A Zn_Ga center (3-fold site) in GaB₃N₂P₂ (space group Cm) (sublattice concentration 1/4) was studied in HSE06+D3(BJ), where its DOS near E_F (about ±0.4 eV) equals 0.022 states/eV per atom.
Within DFT (PBEsol), a neutral Ta_W center (8-fold site) in TaW₂Mo₄ (space group I4mm) (35-atom supercell) is found to have a DOS near E_F (about ±0.4 eV) of 0.467 states/eV per atom.
TiAl₂ (space group P6₃/mmc) was studied in hybrid DFT (HSE06), where its DOS near E_F (about ±0.4 eV) equals 0.276 states/eV per atom.
Within hybrid DFT (HSE06), a Sn_As center in CuCoAs (space group P4/nmm) (sublattice concentration 1/8) is found to have a DOS near E_F (about ±0.4 eV) of 0.246 states/eV per atom, a degree of spin polarisation around E_F of 15.87 % and a maximum local spin moment of 1.846 Bohr magnetons.
Within DFT (r2SCAN), La substituting for W (12-fold site) in W (space group Pm-3n) (3.12% La) is found to have a DOS near E_F (about ±0.4 eV) of 0.519 states/eV per atom.
Ag substituting for Mg in MgSc2Au (space group P4/mmm) (1 in 8) was studied in DFT (PBEsol), where its DOS near E_F (about ±0.4 eV) equals 0.758 states/eV per atom.
Sr₄Zn (space group I4/mmm) was studied in MS1, where its DOS near E_F (about ±0.4 eV) equals 1.028 states/eV per atom.
Ni₇PdPt₈ (space group C2/m) (dopants far apart) was studied in SOGGA11, where its DOS near E_F (about ±0.4 eV) equals 1.590 states/eV per atom, its degree of spin polarisation around E_F equals -33.94 %, its net magnetic moment of the simulation cell (spin only) equals 14.84 Bohr magnetons and its maximum local spin moment equals 0.769 Bohr magnetons.
Nb substituting for Ta in AlB2-type TaB2 (space group P6/mmm) (1 in 8) was studied in TPSS, where its DOS near E_F (about ±0.4 eV) equals 0.316 states/eV per atom.
Within DFT (PBEsol), a neutral Al vacancy (site 2 of 4) in Ga2Al2N3As (space group P1) (32-atom cell) is found to have a DOS near E_F (about ±0.4 eV) of 0.061 states/eV per atom.
W substituting for Hf in HfCo2Ga (space group P63/mmc) (25% W) was studied in DFT (r2SCAN), where its DOS near E_F (about ±0.4 eV) equals 0.990 states/eV per atom.
Mg₄PbP₂As₂ (space group P4/mmm) was studied in DFT (LDA), where its DOS near E_F (about ±0.4 eV) equals 0.493 states/eV per atom.
A Zn_Nb center in WC-type NbN (dopant: Zn, 5.56%) was studied in DFT (PBEsol), where its DOS near E_F (about ±0.4 eV) equals 0.239 states/eV per atom.
Ag₂Zn₇ (space group P3̄1m) was studied in WC, where its DOS near E_F (about ±0.4 eV) equals 0.300 states/eV per atom.
Within DFT (r2SCAN), a Bi_Sb center in Y₂SbTe (space group P4/mmm) (sublattice concentration 1/8) (remark: doubtful) is found to have a DOS near E_F (about ±0.4 eV) of 0.360 states/eV per atom.
Within DFT (PBEsol), a neutral V_Y center (3-fold site) in Y₃Se₂ (space group R3̄m) (35-atom supercell) is found to have a DOS near E_F (about ±0.4 eV) of 0.766 states/eV per atom.